Within r2SCAN+rVV10, neutral V(Cu) (5-fold site) in K2Y4Cu4Se9 (C2/m, monoclinic) (38-atom cell) is found to have a computed widest gap near the Fermi level of 0.930 eV and a computed gap between filled and empty levels of 0.000 eV.
The (010) surface of Sr2PdAuIn4 (Amm2) (4.6 Å film) was studied in r²SCAN, where its mean distance to the nearest neighbour equals 2.865 Å, its distance between the film's outermost nuclei equals 2.318 Å and its shortest distance between two atoms equals 2.761 Å.
Neutral V(Te) (site 2 of 3) in ZrTaSeTe3 (P3m1, trigonal) (24-atom cell) was studied in r2SCAN+D3(BJ), where its mean outward shift of the defect site's first shell of neighbours equals 0.006 Å and its largest shift of a host atom equals 0.022 Å.
Neutral V(N) in TaWN (P3m1, trigonal) (27-atom cell) was studied in GGA-PBEsol, where its density of states within about 0.4 eV of the Fermi level equals 0.512 states/eV per atom.
Pb(In) in L21 HfAu2In (1 in 8) was studied in r²SCAN, where its density of states within about 0.4 eV of the Fermi level equals 0.322 states/eV per atom.
Neutral V(Al) (site 2 of 3) in NbRu5NiAl5 (I-4m2, tetragonal) (24-atom cell) was studied in HISS, where its density of states within about 0.4 eV of the Fermi level equals 0.332 states/eV per atom.
La4H8BrCl3 (Pm, monoclinic) was studied in r2SCANh, where its computed band gap equals 3.29 eV.
Within r2SCAN+SOC, a neutral La vacancy (next to 6 B, 2 La and 12 Ni) in LaNi3GaB (P-31m) (36-atom cell, from the pure elements) is found to have a defect formation energy of 1.31 eV.
Zr2CoPd3Ge3 (Amm2, orthorhombic) was studied in GGA-PBEsol, where its energy of formation equals -0.66 eV/atom.
Within HSE, Hf2ZrNi3PdAs4 (Cm, monoclinic) is found to have a mean distance from Ni to its 7 nearest neighbours of 2.494 Å and a mean distance from Pd to its 7 nearest neighbours of 2.605 Å.
Within r2SCAN+rVV10, Ru substituting for Fe (next to 4 B, 5 Co, 3 Fe and 3 Ni) in Fe3Co4NiB4 (Cm) (1 in 9) is found to have a density of states within about 0.4 eV of the Fermi level of 0.555 states/eV per atom, a spin polarisation near the Fermi level of -52.34 %, a net spin moment of the cell of 38.04 μB and a largest spin moment on one atom of 2.691 μB.
Within r²SCAN, W2Co3Ni3 (R32) is found to have a density of states within about 0.2 eV of the Fermi level of 0.650 states/eV per atom.
Within r²SCAN, Sc2NiCu6 (C2/m) is found to have a shortest distance between two atoms of 2.542 Å.
NaCl-type neptunium monotelluride(110) (12.9 Å film) was studied in GGA-PBEsol, where its work function equals 3.21 eV.
Within HSE06@PBE, an isolated sheet of thallous fluoride (TlF) (Pbcm, orthorhombic) (2 layers) is found to have a computed band gap of 4.05 eV.
K4In4AsP3 (P1, triclinic) was studied in r²SCAN (remark: doubtful), where its mean electron mass equals 0.23 m_e.
Within r2SCAN+SOC, Ti2NbSb(110) (P4/mmm, tetragonal) (7.3 Å film) is found to have a density of states within about 0.2 eV of the Fermi level of 1.146 states/eV per atom.
Within HSE, Sr2Au2Al (Fdd2) is found to have a density of states within about 0.2 eV of the Fermi level of 0.547 states/eV per atom.
Si(Ge) (3-fold site) in La3Co2Ge4 (C2/m, monoclinic) (1 in 12) was studied in r²SCAN, where its substitution energy equals -0.10 eV.
Within GGA-PBEsol, V3Mo3Sb2(10-10) (R32, rhombohedral) (10.1 Å film) is found to have a work function of 4.21 eV.
Within LDA, a (0001) slab of Mn3Co (about 8 Å thick, with Ir for the outermost Co) is found to have a density of states within about 0.2 eV of the Fermi level of 1.177 states/eV per atom.
Within GW (G₀W₀@r2SCAN), AgAu3Hg4S4 (P-1, triclinic) is found to have a computed band gap of 1.28 eV.
The (010) surface of LaCrOSe2 (C2/m) (3.9 Å film) was studied in r²SCAN (remark: doubtful), where its largest spin moment on one atom equals 2.847 μB.
Within PET-OMat-S (machine-learned potential), ZrTiAs2 (R3m, rhombohedral) is found to have a lowest optical phonon at the zone centre (negative if imaginary) of 166.9 cm⁻¹.
Within GGA-PBEsol, a neutral As interstitial in ZrIrAs (Imm2) (24-atom cell, from the pure elements) is found to have a defect formation energy of 2.76 eV.
Within HSE, a (110) film of Fe2Ge (about 11 Å thick, with Ru for the outermost Fe) is found to have a density of states within about 0.2 eV of the Fermi level of 0.441 states/eV per atom, a spin polarisation near the Fermi level of -18.34 % and a largest spin moment on one atom of 2.979 μB.
Within PET-OMat-S+D3(BJ) (machine-learned potential), Ga4As2PBi (P-42m) is found to have an energy of formation of -0.15 eV/atom.
D1a MoNi4(101) (8.9 Å film) was studied in HISS+SOC, where its work function equals 4.64 eV.
A (110) slab of Ca3Ga4Si2 (about 8 Å thick (on the ordered crystal's own axes)) was studied in GGA-PBEsol, where its lattice constant a equals 5.985 Å, its lattice constant b equals 8.355 Å, its mean distance to the nearest neighbour equals 2.621 Å and its height between the outermost atoms equals 6.851 Å.
Within HSE, neutral V(Hf) (15-fold site) in Hf3InN (Cmcm, orthorhombic) (30-atom cell) is found to have a density of states within about 0.4 eV of the Fermi level of 0.411 states/eV per atom.
SrLa4Se5 (I4/mmm, tetragonal) was studied in PET-OMat-S (machine-learned potential), where its lowest optical phonon at the zone centre (negative if imaginary) equals 33.80 cm⁻¹.
Within TASK, the (110) surface of GeSi3 (I-42d) (15.5 Å film, hydrogen-capped) is found to have a computed smallest direct gap of 1.380 eV.